{"compound": "polar orthorhombic zirconia", "system": "(100) biaxial strain, ε = -3.6%", "method": "PBE", "longest distance from Zr to its first shell of neighbours [Å]": 2.238, "strain normal to the (100) plane [%]": 2.381}
{"compound": "Pb2ZrSnO6", "space_group": "Pmm2", "system": "-0.75% uniaxial strain along [100]", "method": "r²SCAN", "longest distance from Zr to its first shell of neighbours [Å]": 2.174, "mean transverse strain [%]": 0.200}
{"compound": "Zr₂Ti₂NbN₅ (zirconium titanium niobium nitride)", "space_group": "Immm", "system": "(100) biaxial strain, ε = +1.5%", "method": "r²SCAN", "longest distance from Zr to its first shell of neighbours [Å]": 2.304, "strain normal to the (100) plane [%]": -1.063}
{"compound": "intermetallic LiZr₂NiIn", "space_group": "Cmmm", "system": "(001) biaxial strain, ε = -0.5%", "method": "PBE", "remark": "doubtful", "longest distance from Zr to its first shell of neighbours [Å]": 3.524}
{"compound": "Hf₃ZrO₈ (hafnium zirconium oxide)", "space_group": "Pmm2", "system": "(100) biaxial strain, ε = -1.2%", "method": "PBE", "longest distance from Zr to its first shell of neighbours [Å]": 2.091, "strain normal to the (100) plane [%]": 0.952}
{"compound": "HfZr₃O₈ (hafnium zirconium oxide)", "space_group": "Amm2", "system": "(001) biaxial strain, ε = -3%", "method": "r²SCAN", "longest distance from Zr to its first shell of neighbours [Å]": 2.047, "strain normal to the (001) plane [%]": 1.546}
{"compound": "HfZrTi₂N₄ (hafnium zirconium titanium nitride)", "space_group": "Cmmm", "system": "(001) biaxial strain, ε = +1.5%", "method": "r²SCAN", "longest distance from Zr to its first shell of neighbours [Å]": 2.265, "strain normal to the (001) plane [%]": -0.933}
{"compound": "HZO (HfZrO₄)", "space_group": "Pmmn", "system": "(001) biaxial strain, ε = -2%", "method": "PBEsol", "longest distance from Zr to its first shell of neighbours [Å]": 2.053, "strain normal to the (001) plane [%]": 0.961}
{"compound": "ZrPtS₄ (zirconium platinum sulfide)", "space_group": "C2/m", "system": "-0.8% [001] uniaxial strain", "method": "rVV10", "longest distance from Zr to its first shell of neighbours [Å]": 2.594, "mean transverse strain [%]": 0.262}
{"compound": "ZrTiSi2", "space_group": "Pmmn", "system": "at 8 GPa", "method": "PBEsol", "longest distance from Zr to its first shell of neighbours [Å]": 2.976, "change in volume [%]": -5.408}
{"compound": "Pb₃ZrNb₂O₉ (lead zirconium niobium oxide)", "space_group": "Cmmm", "method": "r²SCAN", "longest distance from Zr to its first shell of neighbours [Å]": 2.097}
{"compound": "Sr₃ZrHfTiO₉", "space_group": "Amm2", "system": "10 GPa", "method": "LDA", "longest distance from Zr to its first shell of neighbours [Å]": 2.056, "change in volume [%]": -4.811}
{"compound": "ZrTiV2N4", "space_group": "P2/m", "system": "+1.2% biaxial strain in the (001) plane", "method": "r²SCAN", "remark": "doubtful", "longest distance from Zr to its first shell of neighbours [Å]": 2.208, "strain normal to the (001) plane [%]": -0.944}
{"compound": "Hf₄ZrC₂N₃", "space_group": "Imm2", "method": "PBE", "longest distance from Zr to its first shell of neighbours [Å]": 2.372}
{"compound": "BaSrZr₂O₆ (barium strontium zirconium oxide)", "space_group": "Amm2", "system": "-2.4% [001] uniaxial strain", "method": "PBEsol", "longest distance from Zr to its first shell of neighbours [Å]": 2.109, "mean transverse strain [%]": 0.663}
{"compound": "Zr₂TiPdSi₄ (zirconium titanium palladium silicide)", "space_group": "Pm", "system": "(010) biaxial strain, ε = -1.2%", "method": "r²SCAN", "longest distance from Zr to its first shell of neighbours [Å]": 2.910, "strain normal to the (010) plane [%]": 0.944}
{"compound": "HfZrAs₄ (hafnium zirconium arsenide)", "space_group": "Pmn2₁", "system": "(100) biaxial strain, ε = +3%", "method": "LDA", "longest distance from Zr to its first shell of neighbours [Å]": 3.026, "strain normal to the (100) plane [%]": -2.076}
{"compound": "HfZr₃C₂N₂", "space_group": "Cm", "system": "(100) biaxial strain, ε = -0.75%", "method": "PBE", "longest distance from Zr to its first shell of neighbours [Å]": 2.347, "strain normal to the (100) plane [%]": 0.451}